r2SCAN+rVV10 predicts that NbFeTe$_3$ (P2$_1$/m) has a ΔH$_f$ of -0.36 eV/atom.
r2SCAN+rVV10 gives AgCuZnGeTe4 (I-4) a MFP below which phonons contribute 50% of κ$_{lat}$ at room temperature (r²SCAN, BTE) of 78.3 nm and a relative weight of four-phonon processes in the scattering of heat-conducting phonons at room temperature (r2SCAN Boltzmann transport) of 19.1 %.